Ac₄N₃ (#166) by the bands' velocities (r²SCAN, with PBEsol's spin-orbit correction) → plasma energy in r2SCAN 2.82 eV
Sc₃CuGa₃ (#12) by r²SCAN → plasma energy in r2SCAN 2.55 eV, resistivity at 300 K of a square wire 8 nm wide in r2SCAN 62.0 μΩ cm, phonon-limited resistivity at 77 K by Ziman's formula 9.08 μΩ cm, Drude lifetime of the electrons at 300 K in r2SCAN 12.0 fs, rise of the phonon-limited resistivity with temperature at 300 K in r2SCAN 0.366 % per K, ratio of the highest to the lowest resistivity by direction in r2SCAN 2.25
ordered W₀.₅Mo₀.₅ (#129) by r²SCAN → plasma energy in r2SCAN 7.36 eV, resistivity at 300 K of a square wire 8 nm wide in r2SCAN 18.2 μΩ cm, phonon-limited resistivity at 77 K by Ziman's formula in r2SCAN 0.71 μΩ cm, Drude lifetime of the electrons at 300 K in r2SCAN 14.7 fs, rise of the phonon-limited resistivity with temperature at 300 K in r2SCAN 0.377 % per K, ratio of the highest to the lowest resistivity by direction in r2SCAN 1.00
HfCuSi2 (P4/nmm) by the bands' velocities (r²SCAN, with PBEsol's spin-orbit correction) → plasma energy in r2SCAN 4.48 eV
Hf₅O₂N₅ (#12) by r²SCAN → plasma energy in r2SCAN 2.99 eV, resistivity at 300 K of a square wire 8 nm wide in r2SCAN 37.8 μΩ cm, phonon-limited resistivity at 77 K by Ziman's formula in r2SCAN 5.63 μΩ cm, Drude lifetime of the electrons at 300 K in r2SCAN 10.9 fs, rise of the phonon-limited resistivity with temperature at 300 K in r2SCAN 0.445 % per K, ratio of the highest to the lowest resistivity by direction 7.72
La₃Ta₂N₆ (#139) by r²SCAN → plasma energy in r2SCAN 2.83 eV, resistivity at 300 K of a square wire 8 nm wide in r2SCAN 49.6 μΩ cm, phonon-limited resistivity at 77 K by Ziman's formula in r2SCAN 5.67 μΩ cm, Drude lifetime of the electrons at 300 K in r2SCAN 11.9 fs, rise of the phonon-limited resistivity with temperature at 300 K in r2SCAN 0.423 % per K, ratio of the highest to the lowest resistivity by direction in r2SCAN 111.27